DFT results

compound & case & method & remark & result \\
\hline
unpassivated a-HfO2 slab without adsorbates & reaction Mo(PhEt)2 → Mo(PhEt)* + PhEt (Mo(PhEt)2 = bis(ethylbenzene)molybdenum), 1.19 nm² cell, gas at 10 Pa & transition-state theory on r2SCAN+rVV10 & this method missed its lab check on sticking probabilities; a higher saddle may lie on the way; a lower path may exist; an unconfirmed saddle; an upper limit; crowded by its periodic images; one patch of a glass that a learned potential made & log10 of the net rate per site in s⁻¹, ignoring competing reactions (150 °C) -7.8; log10 of the net rate per site in s⁻¹, ignoring competing reactions (250 °C) -4.4; log10 of the net rate per site in s⁻¹, ignoring competing reactions (350 °C) -3.9; log10 of the net rate per site in s⁻¹, ignoring competing reactions (450 °C) -3.6 \\
amorphous Al2O3 with 7.2 OH/nm² & reaction C7H18NO3Si* + H* → C7H19NO3Si at a full inhibitor layer of (3-aminopropyl)triethoxysilane (bound by APTES + H* → SiC7H18NO2* + C2H6O; 0.9 per nm²), 1.11 nm² cell & transition-state theory on HSE06-D3(BJ)//r2SCAN+rVV10 & r2SCAN+rVV10 missed its lab check on layers' densities and losses; one patch of a glass that a learned potential made; the slab has a lower form & log10 of the net rate per site in s⁻¹, ignoring competing reactions (150 °C) -10.5; log10 of the net rate per site in s⁻¹, ignoring competing reactions (250 °C) -4.5; log10 of the net rate per site in s⁻¹, ignoring competing reactions (350 °C) -0.4; log10 of the net rate per site in s⁻¹, ignoring competing reactions (450 °C) 2.5 \\
bare TiN(100) & reaction [C4H11Si]* + Ru(tmm)(CO)3 → [C4H11Si]Ru(tmm)(CO)2* + CO (Ru(tmm)(CO)3 = tricarbonyl(trimethylenemethane)ruthenium) at a full inhibitor layer of butylsilane (bound by SiH3(nBu) → SiC4H11* + ½ H2; 5.6 per nm²), 1.78 nm² cell, gas at 10 Pa & transition-state theory on r2SCAN+rVV10 & not checked against measurements; from a constrained structure, not a true saddle; its electronic state is in doubt; other bonds change too; the final products' energy is unknown; with estimated vibrations & log10 of the net rate per site in s⁻¹, ignoring competing reactions (150 °C) -78.9; log10 of the net rate per site in s⁻¹, ignoring competing reactions (250 °C) -64.3; log10 of the net rate per site in s⁻¹, ignoring competing reactions (350 °C) -54.3 \\
amorphous SiO2 with 4.1 OH/nm² & reaction O-H* + MoO2Cl2 → O-MoO2Cl* + HCl at a full inhibitor layer of octylphosphonic acid (bound by OctPO3H2 + OH* → PC8H18O3* + H2O; 4.1 per nm²), less one molecule per cell,, 1.45 nm² cell, gas at 10 Pa & transition-state theory on r2SCAN+rVV10 & not checked against measurements; from a constrained structure, not a true saddle; one patch of a glass that a learned potential made; the reference layer relaxed to a lower form; the separated products may be too high; the slab has a lower form; the top may be a constrained point on the way into the layer; with estimated vibrations & log10 of the net rate per site in s⁻¹, ignoring competing reactions (250 °C) 1.5; log10 of the net rate per site in s⁻¹, ignoring competing reactions (400 °C) 1.0; log10 of the net rate per site in s⁻¹, ignoring competing reactions (550 °C) 0.8 \\
bare (10-10) face of ruthenium & reaction MoCl5 → MoCl4* + Cl*, 0.92 nm² cell, gas at 10 Pa & transition-state theory on rev-vdW-DF2//r2SCAN+rVV10 & this method missed its lab check on sticking probabilities; its electronic state is in doubt; r2SCAN+rVV10's magnetism here may be an artefact & log10 of the net rate per site in s⁻¹, ignoring competing reactions (150 °C) 4.2; log10 of the net rate per site in s⁻¹, ignoring competing reactions (250 °C) 4.1; log10 of the net rate per site in s⁻¹, ignoring competing reactions (350 °C) 4.1; log10 of the net rate per site in s⁻¹, ignoring competing reactions (450 °C) 4.0 \\
bare (110) face of molybdenum & reaction ZnEt2 → ZnEt* + Et* (ZnEt2 = diethylzinc) at a full inhibitor layer of butanethiol (bound by BuSH → C4H9S* + ½ H2; 5.9 per nm²), 1.54 nm² cell, gas at 10 Pa & transition-state theory on rev-vdW-DF2//r2SCAN+rVV10 & not checked against measurements; from a constrained structure, not a true saddle; the inhibitors move aside, over an unknown barrier; the product can fall back, so it assumes a further step that takes 1 s; the top may be a constrained point on the way into the layer; with estimated vibrations & log10 of the net rate per site in s⁻¹, ignoring competing reactions (150 °C) -21.2; log10 of the net rate per site in s⁻¹, ignoring competing reactions (250 °C) -19.7; log10 of the net rate per site in s⁻¹, ignoring competing reactions (350 °C) -18.7 \\
pristine Si–Co–Si trilayer-terminated CoSi2(111) & reaction C4H9S* → C4H9* + S* at a full inhibitor layer of butanethiol (bound by BuSH → C4H9S* + H*; 3.6 per nm²), 1.10 nm² cell & transition-state theory on r2SCAN+rVV10 & this method missed its lab check on layers' densities and losses; the loss may only thin the layer; the products may lie far above their lowest places; with estimated vibrations & log10 of the net rate per site in s⁻¹, ignoring competing reactions (150 °C) -5.0; log10 of the net rate per site in s⁻¹, ignoring competing reactions (250 °C) -1.4; log10 of the net rate per site in s⁻¹, ignoring competing reactions (350 °C) 1.0; log10 of the net rate per site in s⁻¹, ignoring competing reactions (450 °C) 2.7 \\
bare (0001) face of cobalt & reaction MoCl5 → MoCl5* (between the inhibitors) at a full inhibitor layer of butanal (bound by butanal → C4H7O* + ½ H2; 6.1 per nm²), less one molecule per cell,, 1.47 nm² cell, gas at 10 Pa & transition-state theory on rev-vdW-DF2//r2SCAN+rVV10 & not checked against measurements; from a constrained structure, not a true saddle; the adsorbed precursor is ionized, so this holds only at about one per cell; the inhibitors move aside, over an unknown barrier; the product can fall back, so it assumes a further step that takes 1 s; the reference layer relaxed to a lower form; the top may be a constrained point on the way into the layer; with estimated vibrations & log10 of the net rate per site in s⁻¹, ignoring competing reactions (250 °C) -5.7; log10 of the net rate per site in s⁻¹, ignoring competing reactions (400 °C) -7.6; log10 of the net rate per site in s⁻¹, ignoring competing reactions (550 °C) -8.7 \\
bare (110) face of tungsten & reaction [C4H9S]* + MoO2Br2 → Br* + [C4H9S]MoO2Br* at a full inhibitor layer of butanethiol (bound by BuSH → C4H9S* + ½ H2; 6.1 per nm²), less one molecule per cell,, 1.48 nm² cell, gas at 10 Pa & transition-state theory on optB88-vdW//r2SCAN+rVV10 & not checked against measurements; from a constrained structure, not a true saddle; the adsorbed precursor is ionized, so this holds only at about one per cell; the reference layer relaxed to a lower form; the top may be a constrained point on the way into the layer; with estimated vibrations & log10 of the net rate per site in s⁻¹, ignoring competing reactions (250 °C) 1.3; log10 of the net rate per site in s⁻¹, ignoring competing reactions (400 °C) 0.8; log10 of the net rate per site in s⁻¹, ignoring competing reactions (550 °C) 0.5 \\
OH-terminated wz-CoO(0001), 5.7 bridge-bonded OH per nm², a model for cobalt's native oxide & reaction O-H* + HfCl4 → O-HfCl3* + HCl at a full inhibitor layer of (dimethylamino)trimethylsilane (bound by SiMe3(NMe2) + H* → SiC3H9* + C2H7N; 2.8 per nm²), less one molecule per cell,, 1.40 nm² cell, gas at 10 Pa & transition-state theory on HSE06-D3(BJ)//r2SCAN+rVV10 & not checked against measurements; from a constrained structure, not a true saddle; the products lie above the transition state; with estimated vibrations & log10 of the net rate per site in s⁻¹, ignoring competing reactions (150 °C) -1.0; log10 of the net rate per site in s⁻¹, ignoring competing reactions (250 °C) 2.2; log10 of the net rate per site in s⁻¹, ignoring competing reactions (350 °C) 3.9 \\
NiSi(010) (bare, space group Pnma, shortest axis b) & reaction C4H9S* → C4H8 + SH* at a full inhibitor layer of butanethiol (bound by BuSH → C4H9S* + H*; 4.4 per nm²), 1.13 nm² cell & transition-state theory on rev-vdW-DF2//r2SCAN+rVV10 & r2SCAN+rVV10 missed its lab check on layers' densities and losses; the loss may only thin the layer; the slab has a lower form; with estimated vibrations & log10 of the net rate per site in s⁻¹, ignoring competing reactions (150 °C) -2.2; log10 of the net rate per site in s⁻¹, ignoring competing reactions (250 °C) 0.8; log10 of the net rate per site in s⁻¹, ignoring competing reactions (350 °C) 2.8; log10 of the net rate per site in s⁻¹, ignoring competing reactions (450 °C) 4.3 \\
amorphous MoO3 with 4.1 OH per nm² (a model of molybdenum's native oxide), carrying the product of Ru(dmbd)(CO)3 → Ru(dmbd)(CO)2* + CO & reaction Ru(dmbd)(CO)2* + H2 → Ru(dmbd)(CO)2(H2) (which leaves the surface), 1.46 nm² cell, gas at 10 Pa & transition-state theory on HSE06-D3(BJ)//r2SCAN+rVV10 & not checked against measurements; a lower path may exist; a spin crossing wasn't calculated; a structure isn't fully relaxed; its electronic state is in doubt; no saddle was found; one patch of a glass that a learned potential made; the precursor's own reaction is doubtful & log10 of the net rate per site in s⁻¹, ignoring competing reactions (150 °C) -5.5; log10 of the net rate per site in s⁻¹, ignoring competing reactions (250 °C) -3.0; log10 of the net rate per site in s⁻¹, ignoring competing reactions (350 °C) -1.3; log10 of the net rate per site in s⁻¹, ignoring competing reactions (450 °C) -0.2 \\
bare (100) face of copper & reaction [C4H9S]* + HfCl4 → Cl* + [C4H9S]HfCl3 at a full inhibitor layer of butanethiol (bound by BuSH → C4H9S* + ½ H2; 5.9 per nm²), 1.01 nm² cell, gas at 10 Pa & transition-state theory on optB88-vdW//r2SCAN+rVV10 & not checked against measurements; a higher saddle may lie on the way; from a constrained structure, not a true saddle; the true top may be higher; with estimated vibrations & log10 of the net rate per site in s⁻¹, ignoring competing reactions (150 °C) -24.1; log10 of the net rate per site in s⁻¹, ignoring competing reactions (250 °C) -19.4; log10 of the net rate per site in s⁻¹, ignoring competing reactions (350 °C) -16.2 \\
OH-terminated disordered RuO2 layer on Ru(0001) at 3.8 OH/nm², modelling native ruthenium oxide & reaction O-[C3H9Si]* + Ru(EtCp)2 → O-Ru(EtCp)* + [C3H9Si]EtCp (Ru(EtCp)2 = bis(ethylcyclopentadienyl)ruthenium) at a full inhibitor layer of (dimethylamino)trimethylsilane (bound by SiMe3(NMe2) + H* → SiC3H9* + C2H7N; 2.5 per nm²), less one molecule per cell,, 1.57 nm² cell, gas at 10 Pa & transition-state theory on optB88-vdW//r2SCAN+rVV10 & not checked against measurements; a structure isn't fully relaxed; from a constrained structure, not a true saddle; its electronic state is in doubt; one patch of a glass that a learned potential made; other bonds change too; the final products' energy is unknown; with estimated vibrations & log10 of the net rate per site in s⁻¹, ignoring competing reactions (150 °C) -30.9; log10 of the net rate per site in s⁻¹, ignoring competing reactions (250 °C) -25.2; log10 of the net rate per site in s⁻¹, ignoring competing reactions (350 °C) -21.3 \\
hydroxylated (0001) face of hexagonal La2O3 at an areal OH density of 10.0 nm⁻² & reaction MoO2Cl2 → MoO2Cl* + Cl* at a full inhibitor layer of butanethiol (bound by BuSH + OH* → C4H9S* + H2O; 5.8 per nm²), 1.20 nm² cell, gas at 10 Pa & transition-state theory on HSE06-D3(BJ)//r2SCAN+rVV10 & not checked against measurements; from a constrained structure, not a true saddle; includes a rearrangement of the surface; other bonds change too; the product can fall back, so it assumes a further step that takes 1 s; the slab has a lower form; the surface has many forms, and lower ones may exist; with estimated vibrations & log10 of the net rate per site in s⁻¹, ignoring competing reactions (250 °C) -23.5; log10 of the net rate per site in s⁻¹, ignoring competing reactions (400 °C) -21.5; log10 of the net rate per site in s⁻¹, ignoring competing reactions (550 °C) -20.2 \\
amorphous Ta2O5 with 4.7 OH/nm² & reaction C2H5O* + H2 → EtOH + H* at a full inhibitor layer of ethanol (bound by EtOH + OH* → C2H5O* + H2O; 4.7 per nm²), 1.27 nm² cell, gas at 10 Pa & transition-state theory on r2SCAN+rVV10 & this method missed its lab check on layers' densities and losses; a higher saddle may lie on the way; an unconfirmed saddle; one patch of a glass that a learned potential made; the loss may only thin the layer; the slab has a lower form; with estimated vibrations & log10 of the net rate per site in s⁻¹, ignoring competing reactions (150 °C) -16.5; log10 of the net rate per site in s⁻¹, ignoring competing reactions (250 °C) -12.0; log10 of the net rate per site in s⁻¹, ignoring competing reactions (350 °C) -9.0; log10 of the net rate per site in s⁻¹, ignoring competing reactions (450 °C) -6.9 \\
bare (111) face of platinum & reaction MoCl5 → MoCl4* + Cl* at a full inhibitor layer of butanethiol (bound by BuSH → C4H9S* + ½ H2; 5.4 per nm²), 1.67 nm² cell, gas at 10 Pa & transition-state theory on rev-vdW-DF2//r2SCAN+rVV10 & not checked against measurements; an unconfirmed saddle; each molecule is taken to wait as the bound ion; includes a rearrangement of the surface; the adsorbed precursor is ionized, so this holds only at about one per cell; the inhibitors move aside, over an unknown barrier; the product can fall back, so it assumes a further step that takes 1 s; with estimated vibrations & log10 of the net rate per site in s⁻¹, ignoring competing reactions (250 °C) -25.8; log10 of the net rate per site in s⁻¹, ignoring competing reactions (400 °C) -23.1; log10 of the net rate per site in s⁻¹, ignoring competing reactions (550 °C) -21.3 \\
a-Si2N2O with NH2, OH and NH surface densities of 1.7, 3.4 and 3.4 nm⁻² & reaction N-H* + Hf(NMe2)4 → N-Hf(NMe2)3* + HNMe2 (Hf(NMe2)4 = tetrakis(dimethylamido)hafnium) at a full inhibitor layer of (dimethylamino)trimethylsilane (bound by SiMe3(NMe2) + H* → SiC3H9* + C2H7N; 2.5 per nm²), 1.18 nm² cell, gas at 10 Pa & transition-state theory on optB88-vdW//r2SCAN+rVV10 & not checked against measurements; its edge-sharing tetrahedra may be unusually reactive; one patch of a glass that a learned potential made; the slab has a lower form; with estimated vibrations & log10 of the net rate per site in s⁻¹, ignoring competing reactions (150 °C) -24.8; log10 of the net rate per site in s⁻¹, ignoring competing reactions (250 °C) -21.8; log10 of the net rate per site in s⁻¹, ignoring competing reactions (350 °C) -19.8 \\
Si0.5Ge0.5(100)-(2×1) with the dangling bond of each dimer atom saturated by one H & reaction Ge-H* + B2H6 → Ge-B2H5* + H2, 1.22 nm² cell, gas at 10 Pa & transition-state theory on ωB97M-V//r2SCAN+rVV10 & r2SCAN+rVV10 missed its lab check on sticking probabilities; one random arrangement of the alloy; other bonds change too & log10 of the net rate per site in s⁻¹, ignoring competing reactions (150 °C) -12.4; log10 of the net rate per site in s⁻¹, ignoring competing reactions (250 °C) -9.6; log10 of the net rate per site in s⁻¹, ignoring competing reactions (350 °C) -7.7; log10 of the net rate per site in s⁻¹, ignoring competing reactions (450 °C) -6.3 \\
GaN(0001) with 3/4 ML OH and 1/4 ML H2O on the top-layer Ga atoms & reaction O-H* + RuO4 → O-RuO3(OH)*, 1.05 nm² cell, gas at 10 Pa & transition-state theory on rev-vdW-DF2//r2SCAN+rVV10 & this method missed its lab check on sticking probabilities; a higher saddle may lie on the way; a lower path may exist; other bonds change too; the polar slab has an unscreened field; the product can fall back, so it assumes a further step that takes 1 s; the slab has a lower form & log10 of the net rate per site in s⁻¹, ignoring competing reactions (150 °C) -19.0; log10 of the net rate per site in s⁻¹, ignoring competing reactions (250 °C) -17.9; log10 of the net rate per site in s⁻¹, ignoring competing reactions (350 °C) -17.1; log10 of the net rate per site in s⁻¹, ignoring competing reactions (450 °C) -16.5 \\